Computed values

skutterudite-type NiP3 | r2SCAN | average discharge voltage to a 0.05 V cutoff vs. Li metal 0.92 V | specific capacity Q for Li at potentials ≥ 0.05 V 1591 mAh/g | volume expansion on discharge to 0.05 V vs. Li metal 214 %
Hf2PbC [No. 194] | r2SCAN | ΔHf -0.7 eV per atom
Fe3SnGe2 [P6/mmm] | r2SCAN | μ_0M (r2SCAN) 0.00 T
Mn2RuAl [No. 216] | r2SCAN | magnetization M 0.0 μ_B/atom
Co2As2O5 [No. 15] | r²SCAN+U | maximum local moment m_max 2.55 Bohr magnetons | magnetization 0.00 T | energy change from FM to the most stable non-FM ordering -5 meV per magnetic atom
Zn2TeSe [R3m], (11-20) surface | r2SCAN | VBM depth below vacuum 5.5 eV
Rb2HgSnSe4(100) surface [No. 121] | r2SCAN | surface energy per unit area 0.2 J/m^2
TiMoB [No. 63] | r2SCAN | computed energy gap 0.0 eV
Zr2CuSb3 [No. 115] | r2SCAN | volumetric mass density 7.62 g/cc | decomposition energy (negative if stable) 65 meV/atom | cohesive energy per atom 4.33 eV per atom | electronic DOS g(EF) 0.44 per eV per atom
orthorhombic CaH2 | HSE06 | computed lowest direct bandgap 4.88 eV
Cu3ScSe3 [No. 148] | r2SCAN (remark: the crystal is unstable) | ΔE for loss of solid elemental Se 0.31 eV per Se atom
Sr5Si2N6 [No. 15] | HSE06 | computed energy gap 2.5 eV